DFT results

Task: estimate the r2SCAN+rVV10 result for layered hexagonal GaN alloyed with La (16.7% of the cation sublattice), flat layers imposed (+3% biaxial strain relative to the wurtzite phase's (0001) plane, one Ga<sub>40</sub>La<sub>8</sub>N<sub>48</sub> SQS cell).
Answer: mean Bader charge on Ga atoms 1.63 e, mean Bader charge on La atoms 1.87 e and mean Bader charge on N atoms -1.67 e

Q: What does r2SCAN+rVV10 give for zinc blende GaN with compensating vacancies on 4.17% of the cation sites and compensating vacancies on 4.17% of the N sites (stress-free, Ga46N46 cell)?
A: The mean Bader charge on Ga atoms is 1.64 e and the mean Bader charge on N atoms is -1.64 e.

Q: What does r2SCAN+rVV10 give for wurtzite-type GaN with lanthanum substituted on 8.33% of the cation sites ((0001) epitaxial film, -2% biaxial strain, alloy modeled by one Ga<sub>44</sub>La<sub>4</sub>N<sub>48</sub> SQS)?
A: The mean Bader charge on Ga atoms is 1.65 e, the mean Bader charge on La atoms is 1.84 e and the mean Bader charge on N atoms is -1.67 e.

Task: estimate the r2SCAN+rVV10 result for wurtzite GaN with Li on 12.5% of the cation sites and P on 12.5% of the cation sites (stress-free, one quasi-random Ga36Li6P6N48 cell).
Answer: mean Bader charge on Ga atoms 1.66 e, mean Bader charge on P atoms 3.25 e, mean Bader charge on Li atoms 0.88 e and mean Bader charge on N atoms -1.76 e